Calculated properties

Compound  System  Theory  Remark  Result
reaction Sc(Me-amd)3(g) → Sc(s) + 3 C2H4(g) + 6 HCN(g) + 9/2 H2(g)  Me-amd: N,N'-dimethylacetamidinate  rev-vdW-DF2  this method missed its lab check, putting depositions too far uphill  electronic reaction energy 16.36 eV; reaction free energy with each gas at 1 bar (200 °C) 6.12 eV; reaction free energy with each gas at 1 bar (300 °C) 4.33 eV; reaction free energy with each gas at 1 bar (400 °C) 2.54 eV
the gas-phase dissociative electron attachment e⁻ + GaMe2(OtBu) → GaMe2 + OtBu⁻  -  B2GP-PLYP-D3(BJ)//ωB97X-D3(BJ)  not checked against measurements  thermochemical threshold energy at 0 K 2.41 eV
dissociative ionization of gaseous Ru(C$_2$H$_4$)(CO)$_3$ to Ru(CO)$_3$⁺ + C$_2$H$_4$ + 2e⁻ by electron impact  -  PBE0-D3(BJ)//ωB97X-D3(BJ)  not checked against measurements  thermochemical threshold energy at 0 K 9.04 eV
COH on Ir(211)  -  rev-vdW-DF2  -  shortest bond from adsorbate C to surface Ir 1.95 Å; C-O bond length within the adsorbate 1.31 Å; O-H bond length within the adsorbate 0.98 Å